Simulation summary

HgZn3Te4 [I-42m] was studied in r2SCAN+rVV10, where its magnetization M equals 0.00 μB per atom.